[GFN1-xTB (tight binding)] monoclinic In2Ga3AlP6 (indium gallium aluminum phosphide) (space group #6): volume = 23.2 Å³ per atom